Calculated properties

intermetallic Ta6Cr5Mn (Immm, #71) by r²SCAN -> Ta 5d electron count per atom (filled states) 4.0, DOS-weighted average of E − EF over occupied Ta 5d states -2.26 eV, Cr 3d electron count per atom (filled states) 5.2, DOS-weighted average of E − EF over occupied Cr 3d states -1.59 eV, Mn 3d electron count per atom (filled states) 5.9, DOS-weighted average of E − EF over occupied Mn 3d states -1.67 eV
intermetallic ZrRhPdAu (Pmmm, #47) by r²SCAN -> Au 5d electron count per atom (filled states) 9.5, DOS-weighted average of E − EF over occupied Au 5d states -5.87 eV